With r2SCAN+rVV10, we obtain for Y₃BiMgSe₃ [P4/mmm] a density of 6.05 g/cm³, a cohesive energy of 4.78 eV/atom and a states at Fermi level of 0.301 per eV per atom.
Calculations on TaF3 [Pm-3m] with LDA yield a density of 5.99 g/cm³, an energy above competing phases of 488 meV/atom and a states at Fermi level of 0.81 per eV per atom.
With r2SCAN+rVV10, we obtain for Ba₂BiGeO₆ [Fm3̄m] a density of 7.74 g/cm³, a cohesive energy of 5.07 eV/atom and a states at Fermi level of 0.111 per eV per atom.
With optB86b-vdW, we obtain for Pt3Zn2Ga [Pmmm] a density of 15.03 g/cm³, an energy above competing phases of 30 meV/atom and a states at Fermi level of 0.21 per eV per atom.